Calculated properties

| crystal | symmetry | functional | result |
|---|---|---|---|
| NiCu3In2 | P-3m1 | AM05 | density of states N(E) averaged over approximately E_F ± 0.2 eV 0.309 states/eV per atom |
| tetragonal SrZrPt₂ | P4/mmm | HSE | density of states N(E) averaged over approximately E_F ± 0.2 eV 0.495 states/eV per atom; polycrystalline shear modulus in the Voigt-Reuss-Hill approximation 39.97 GPa; aggregate Young's modulus Y (VRH) 104.8 GPa; elastic stiffness c11 163.0 GPa; elastic stiffness c12 72.78 GPa; elastic stiffness c13 49.40 GPa |